Computed values

orthorhombic AlGaSrTe<sub>4</sub> [I222] was studied in r2SCAN+rVV10, where its calculated density equals 5.02 g cm⁻³, its energy relative to competing phases equals 14 meV/atom and its crystal binding energy relative to isolated atoms equals 3.60 eV atom⁻¹.